Calculated properties

When an ordered monolayer of the thiol C12H23F3S (R-SH → RS* + ½ H2, R = 12,12,12-trifluorododecyl) on (111) face of bare iridium (3.93 molecules per nm², 1 per cell) is calculated with rev-vdW-DF2 (remark: this kind of calculation missed its lab check; such tilts were far too large), the tail tilt angle θ from the surface normal is 46 degrees. When an H atom (neighbours Zn at 1.65 Å (which has 4 O), Ga at 1.69 Å (4 O); nearest O at 2.35 and 2.46 Å) at interstitial H (charge -1; as H on metal; nearest metals Zn at 1.6 Å, Ga at 1.7 Å, Ga at 3.2 Å, Ga at 3.5 Å and Zn at 3.6 Å) in amorphous In-Ga-Zn oxide (In:Ga:Zn = 2:3:1) is calculated with LAK on r2SCAN geometries (remark: such values missed their lab check, which had only other elements; a learned potential made the glass; usually not the lowest form at this charge), the nuclear quadrupole coupling constant C_Q of ²H is 0.091 MHz and the asymmetry η$_Q$ of the quadrupole coupling tensor is 0.14.